Simulation summary

niccolite (nickel monoarsenide), (11-24) slab, spin-restricted by r2SCAN+rVV10 -> surface energy γ 1.30 J/m^2
InNb12Sn3 (Pmmm, orthorhombic), (011) slab by DFT-r2SCAN -> surface energy γ 2.00 J/m^2
CaCu2Ge2 (I4/mmm, tetragonal), (104) slab by DFT-r2SCAN -> surface energy γ 1.03 J/m^2
Al4Co3Cu (P4/mmm, tetragonal), (110) slab by DFT-r2SCAN -> surface energy γ 2.06 J/m^2
Bi3InO16Ta4 (P2, monoclinic), (110) slab by DFT-r2SCAN (remark: perhaps lowered by a distortion) -> surface energy γ 0.91 J/m^2
CuPt2Ti (I4/mmm, tetragonal), (112) slab by r2SCAN+rVV10 -> surface energy γ 2.34 J/m^2
CaCu5-type Cu5Sr, (21-30) slab by DFT-r2SCAN -> surface energy γ 1.13 J/m^2
CCrGeV (P-3m1, trigonal), (0001) slab, spin-restricted by DFT-PBEsol -> surface energy γ 2.25 J/m^2
Fe3Pd2 (I4/mmm, tetragonal), (103) slab by DFT-r2SCAN -> surface energy γ 1.96 J/m^2
Ga9Rh2Sc3 (Immm, orthorhombic), (011) slab by DFT-r2SCAN -> surface energy γ 1.31 J/m^2
Ag2Se3Te (Cc, monoclinic), (001) slab by r2SCAN+rVV10 -> surface energy γ 0.49 J/m^2
AlMg8 (C2/m, monoclinic), (30-1) slab by r2SCAN+rVV10 -> surface energy γ 0.77 J/m^2
Ag2BaMg9 (I41/amd, tetragonal), (210) slab by DFT-r2SCAN -> surface energy γ 0.78 J/m^2
Ba2Ca2Bi3 (C2/m), (100) surface by r2SCAN+rVV10 -> surface energy γ 0.52 J/m^2
BeP2 (I41/amd), (112) surface by DFT-r2SCAN -> surface energy γ 1.00 J/m^2
La16O16ReS8Se3 (Cm, monoclinic), (201) slab by DFT-r2SCAN -> surface energy γ 0.70 J/m^2
Mg3Te4Zn (I-42m, tetragonal), (103) slab by r2SCAN+rVV10 -> surface energy γ 0.55 J/m^2
L21 GaNi2Ti, (110) slab, spin-restricted by DFT-r2SCAN -> surface energy γ 1.86 J/m^2
MgO5Zn4 (Cmc21, orthorhombic), (530) slab by DFT-r2SCAN -> surface energy γ 1.24 J/m^2
Mg16Hf7TaO32 (C2/m), (11-1) surface by DFT-r2SCAN -> surface energy γ 1.28 J/m^2
Ta2Te3 (C2/m, monoclinic), (20-1) slab by optB86b-vdW -> surface energy γ 0.20 J/m^2
Al3Ru4Ti (I4/mmm, tetragonal), (112) slab by RPBE -> surface energy γ 2.32 J/m^2
germanium monotelluride (GeTe) (Pnma, orthorhombic), (001) slab by r2SCAN+D4 -> surface energy γ 0.30 J/m^2
Al4C4Th (P-3m1, trigonal), (01-12) slab by DFT-r2SCAN -> surface energy γ 1.12 J/m^2